Calculated properties

Within r2SCAN meta-GGA, KSbF6 (R-3, no. 148) (remark: without LO-TO splitting) is found to have a top zone-centre optical mode of 640 1/cm.

Ba2LaPdO6 (Fm-3m, no. 225) was studied in r2SCAN meta-GGA, where its crystallographic density Dx equals 6.520 g/cm³, its average nearest-neighbour interatomic distance equals 2.215 angstrom, its a-axis length equals 8.561 angstrom and its mean distance between the lanthanum site and the 6 closest atoms equals 2.313 angstrom.